Calculated properties

| crystal | symmetry | system | functional | result |
|---|---|---|---|---|
| Co3FeSb9Sn3Th | R3, rhombohedral | - | HSE06 | computed band gap 0.50 eV |
| ordered SiTe0.5S0.5 | P21, monoclinic | temperature: 900, bands: hse06, carriers: holes, doping: 19 | AMSET without the carriers' screening of phonons (r²SCAN's bands fitted to HSE06's, with spin-orbit coupling) | Seebeck coefficient with 10¹⁹ holes per cm³ at 900 K by AMSET 520 μV/K; peak power factor with holes at 900 K by AMSET 19.7 μW/(cm K²); peak power factor with holes at 900 K by AMSET along the best axis 53.2 μW/(cm K²); ratio of the best axis's peak power factor with holes at 900 K by AMSET to the worst axis's at that doping 169.4; peak figure of merit with holes at 900 K for an assumed lattice 1.11 |